Simulation summary

When an O atom (bonded to 3 Ga; 2.75 Å from the defect) at an O vacancy holding one H (charge +1; as H on metal; the missing O was bonded to 3 Ga; nearest metals Ga at 1.8 Å, Ga at 1.8 Å, Ga at 2.6 Å, Ga at 3.1 Å and Ga at 3.4 Å) in Ga2O3 with an amorphous structure is calculated with HSE06 on r2SCAN geometries (remark: such values missed their lab check; a learned potential made the glass), the electric quadrupole coupling constant C_Q of the O-17 nucleus is 6.70 MHz. When an O atom (bonded to 1 In, 1 Ga and 2 Zn at 1.81 to 2.19 Å) in amorphous InGaZnO4 (cooled at 3 K/ps) (defect-free, quenched sample 8) is calculated with HSE06 on r2SCAN geometries (remark: such values missed their lab check; a learned potential made the glass; the sign means little, as η is near 1), the electric quadrupole coupling constant C_Q of the O-17 nucleus is 2.73 MHz.